{"formula": "Mg impurity at the hcp Ru (20-21)[1-210] symmetric tilt GB", "case": "1.39 solute atoms per nm²", "xc": "r2SCAN", "remark": "this method missed its lab check", "E_seg at the most stable site (reference: most stable site in bulk Ru, negative = bound) [eV]": -0.99}